Computed values

formula  symmetry  system  functional  remark  volume [Å³/atom]
CuCPS  #160  55% unlike-species pairs, R3m ordering  PET-OMat-S (machine-learned potential)  doubtful: it relaxed to a cell whose proportions differ from the given one's by over 8%  22